Calculated properties

cubic dysprosia; r2SCAN meta-GGA; formation enthalpy: -3.9 eV atom⁻¹ [measured: formation enthalpy -1862.7 kJ/mol, or -3.8611 eV/atom (cubic, 298 K)]
Ba6ZnSnO2 (barium zinc tin oxide) (Pmma); DFT (PBEsol); formation enthalpy: -1.3 eV atom⁻¹
Hf2TaO2N3 (Cmcm); r2SCAN meta-GGA; formation enthalpy: -2.4 eV atom⁻¹
Nb5MoC6 (niobium molybdenum carbide) (Cmcm); r2SCAN meta-GGA; formation enthalpy: -0.5 eV atom⁻¹
aluminum nitride (Cmc21); r2SCAN meta-GGA; formation enthalpy: -1.6 eV atom⁻¹ [measured: AlN (P63mc): formation enthalpy -318 kJ/mol (298.15 K)]
NaB9As2P8 (C222); r2SCAN meta-GGA; formation enthalpy: -0.4 eV atom⁻¹
Rh2TiSn (I4/mmm); r2SCAN meta-GGA; formation enthalpy: -0.8 eV atom⁻¹
gallium vanadate (Cmcm); r²SCAN+U+rVV10; formation enthalpy: -2.2 eV atom⁻¹
ZnGaZrN3 (zinc gallium zirconium nitride) (P63mc); HSE06 hybrid DFT; formation enthalpy: -0.8 eV atom⁻¹
Al2Te5 (C2/c); rev-vdW-DF2; formation enthalpy: -0.3 eV atom⁻¹
Ba2PdGe (barium palladium germanide) (P21/m); DFT (PBEsol); formation enthalpy: -0.6 eV atom⁻¹
Cs2CoO2 (cesium cobalt oxide) (I4/mmm); r²SCAN+rVV10; formation enthalpy: -1.3 eV atom⁻¹
TaNiGe (tantalum nickel germanide) (F-43m); r2SCAN meta-GGA; formation enthalpy: -0.2 eV atom⁻¹
TlPb15Te16 (thallium lead telluride) (Im-3m); r2SCAN meta-GGA; formation enthalpy: -0.5 eV atom⁻¹
TmMoO4Cl (C2/m); r2SCAN meta-GGA; formation enthalpy: -2.8 eV atom⁻¹
CsTi6Ru8Os8Al8As2 (P4/mmm); r2SCAN meta-GGA; formation enthalpy: -0.7 eV atom⁻¹
HgInP2 (mercury indium phosphide) (P-4m2); r²SCAN+rVV10; formation enthalpy: 0.1 eV atom⁻¹
DyPaO4 (P42/mmc); r2SCAN meta-GGA; formation enthalpy: -4.0 eV atom⁻¹
Au3AlO2 (gold aluminum oxide) (R-3m); r2SCAN meta-GGA; formation enthalpy: -1.4 eV atom⁻¹
Ra2MgO2F2 (I4/mmm); r2SCAN meta-GGA; formation enthalpy: -3.3 eV atom⁻¹
HfSnSe4 (hafnium tin selenide) (P2/m); r²SCAN+rVV10; formation enthalpy: -0.9 eV atom⁻¹
Ni-Ru-Pt compound Ni8RuPt7 (P4/mmm); r2SCAN meta-GGA; formation enthalpy: -0.1 eV atom⁻¹
BaBe2N2 (barium beryllium nitride) (I4/mcm); r²SCAN+rVV10; formation enthalpy: -1.2 eV atom⁻¹
Cu27Se16 (copper selenide) (Pm); r2SCAN meta-GGA; formation enthalpy: -0.1 eV atom⁻¹